First-principles data

CCSD(T)//ωB97X-D3(BJ) gives the gas-phase dissociative ionization e⁻ + InMe(OSiH3) → In(OSiH3)⁺ + CH3 + 2 e⁻ (remark: not checked against measurements) a thermochemical threshold at 0 K of 9.86 eV.
PBE0-D3(BJ)//ωB97X-D3(BJ) gives the gas-phase dissociative electron attachment e⁻ + GaEtCl2 → GaEtCl⁻ + Cl (remark: not checked against measurements) a thermochemical threshold at 0 K of 2.55 eV.
B2GP-PLYP-D3(BJ)//ωB97X-D3(BJ) predicts that the reaction RuF₃(NH₂)(g) + e⁻ → RuF₃⁺(g) + NH₂(g) + 2e⁻ (remark: not checked against measurements; a ground state's spin is unsure) has a thermochemical threshold at 0 K of 12.99 eV.
B2GP-PLYP-D3(BJ)//ωB97X-D3(BJ) predicts that dissociative ionization of gas-phase SbOF₂ by electron impact to give SbF₂⁺ + O + 2e⁻ (remark: not checked against measurements) has a thermochemical threshold at 0 K of 11.71 eV.
PBE0-D3(BJ)//ωB97X-D3(BJ) gives dissociative ionization of gas-phase NH₃ by electron impact to give NH₂⁺ + H + 2e⁻ a thermochemical threshold at 0 K of 15.51 eV.
ωB97M-V//ωB97X-D3(BJ) predicts that the gas-phase ion-pair formation e⁻ + SnH3(SMe) → SnH2(SMe)⁺ + H⁻ + e⁻ (remark: not checked against measurements) has a thermochemical threshold at 0 K of 9.33 eV.
ωB97M-V//ωB97X-D3(BJ) gives the gas-phase ion-pair dissociation e⁻ + ClF₄ → ClF₃⁺ + F⁻ + e⁻ (remark: not checked against measurements) a thermochemical threshold at 0 K of 9.57 eV.
r2SCAN-D4//ωB97X-D3(BJ) predicts that the gas-phase dissociative ionization e⁻ + InMeF → InMe + F⁺ + 2 e⁻ (remark: not checked against measurements) has a thermochemical threshold at 0 K of 21.39 eV.